Computed values

Compound	Case	Functional	Remark	Core-level O 1s binding-energy shift (relative to its element's mean in the defect-free film) [eV]
low-density a-InGaZnO4 model with ρ = 4.75 g·cm⁻³	O atom (neighbours Ga at 1.84 Å (which has 4 O), Ga at 1.89 Å (4 O), In at 2.25 Å (4 O), Zn at 2.44 Å (4 O); 2.61 Å from the defect) at an O vacancy holding two H (charge 0; as two H on metals; the missing O was bonded to 2 In and 1 Zn; nearest metals In at 2.1 Å, In at 2.5 Å, Zn at 2.5 Å, Zn at 2.6 Å and Zn at 3.7 Å)	LAK ΔSCF on r2SCAN geometries	not checked against measurements; a learned potential made the glass	0.05